Cd$_6$Ca$_2$Tl$_5$Te$_5$F$_{11}$ (P$\bar{4}$m2), no spin; r2SCAN+rVV10; formation energy per atom: -1.9 eV atom⁻¹
cubic YN(100)/c-BN(110) heterojunction; r2SCAN+rVV10 with HSE06 band edges; VBO (YN − BN): 1.34 eV; CBO (YN − BN): -3.39 eV
fcc Pt(100)/orthorhombic CaTiO$_3$(010); r2SCAN+rVV10 (remark: this method failed a lab check: work of separation); work per unit area to separate the interface into two free surfaces: 1.70 J m-2
C2/c Pd5B2(100) on Fm-3m ScS(100); r2SCAN+rVV10; work per unit area to separate the interface into two free surfaces: 2.39 J m-2; d$_{min}$ (film–substrate): 2.40 Å; ΔΦ (Pd$_5$B$_2$ relative to ScS): 1.70 eV
junction between In$_{0.75}$Al$_{0.1875}$Ga$_{0.0625}$As and In$_{0.6875}$Al$_{0.3125}$As$_{0.75}$Sb$_{0.25}$, pseudomorphic on In$_{0.875}$Al$_{0.125}$As(001); HSE06 + SOC; CBO (In$_{0.6875}$Al$_{0.3125}$As$_{0.75}$Sb$_{0.25}$ − In$_{0.75}$Al$_{0.1875}$Ga$_{0.0625}$As): 0.235 eV; VBO (In$_{0.75}$Al$_{0.1875}$Ga$_{0.0625}$As − In$_{0.6875}$Al$_{0.3125}$As$_{0.75}$Sb$_{0.25}$): -0.216 eV; calculated E$_g$(In$_{0.75}$Al$_{0.1875}$Ga$_{0.0625}$As): 0.651 eV; calculated E$_g$(In$_{0.6875}$Al$_{0.3125}$As$_{0.75}$Sb$_{0.25}$): 0.670 eV
P3121 AlPO4(0001) on P42/mnm SnO2(101); r2SCAN+rVV10; work per unit area to separate the interface into two free surfaces: 1.92 J m-2; d$_{min}$ (film–substrate): 1.77 Å; interfacial dipole shift: 1.56 eV
P42/mnm IrO2(100) on P42/mnm GeO2(110), fit 3; r2SCAN+rVV10 (remark: this method failed a lab check: work of separation); work per unit area to separate the interface into two free surfaces: 0.517 J m-2
rock-salt NaI(110)/orthorhombic RuSb$_2$(110); r2SCAN+rVV10; work per unit area to separate the interface into two free surfaces: 0.332 J m-2; d$_{min}$ (film–substrate): 3.05 Å; interfacial dipole shift: -0.224 eV